Computed values

Task: estimate the r²SCAN+rVV10 with independent particles and r²SCAN+rVV10's gap, where absorption reaches 1 per μm result for SbSI (C2/m) (remark: by direct transitions alone, 0.22 eV above the indirect gap).
Answer: absorption onset (α = 1 μm⁻¹) 1.81 eV

Q: What does GGA-PBEsol give for AlCu4Ca (Cmmm, #65)?
A: The net magnetization is 0.00 μB per atom.

Q: What does r²SCAN give for Zn2K3F7 (I4/mmm, #139)?
A: The calculated band-gap energy is 4.92 eV.

Task: estimate the r²SCAN result for GaInYb (P6_3mc, #186).
Answer: lowest principal value of ρ_e-ph at 300 K from the r2SCAN functional 16.05 μΩ-cm, resistivity anisotropy ρ_max/ρ_min (r2SCAN) 2.51, Ziman resistivity ρ_e-ph at T = 77 K (r²SCAN) 3.83 μΩ-cm, phonon-limited temperature coefficient of resistivity α (r2SCAN, 300 K) 0.349 % per K, Drude mean free time of electrons at 300 K from the r2SCAN functional 51.0 fs and intraband plasma energy at the r2SCAN level 2.19 eV

Q: What does r²SCAN+rVV10 give for PrRh2Hg2Tl5 (Amm2)?
A: The theoretical density is 12.90 g/cm³ and the N(E_F) is 0.589 per eV per atom.

Task: estimate the r²SCAN result for WSm2SiO8 (I-4, #82).
Answer: cell volume per atom 12.3 Å3/atom

Q: What does HSE give for AgRb3O (Pm-3m, #221)?
A: The calculated band-gap energy is 1.00 eV.

Q: What does r²SCAN give for Ti2BeSi (Amm2)?
A: The enthalpy of formation is -0.54 eV/atom.

Q: What does r²SCAN+rVV10 give for TlZn2SbTe4 (P-3m1) (remark: without LO-TO splitting)?
A: The highest-frequency Γ mode without LO–TO splitting is 194 cm^-1.

Task: estimate the optB86b-vdW result for HgPb2Br6 (P-1, #2).
Answer: net magnetization 0.00 μB per atom

Task: estimate the DD-r²SCANH with spin-orbit coupling result for NbON (C2/m).
Answer: excess of the smallest direct bandgap over the fundamental bandgap at the DD-r2SCANH level 0.19 eV

Q: What does r²SCAN+rVV10 give for RbK3S3Cl2 (Pmn21)?
A: The net magnetization is 0.00 μB per atom.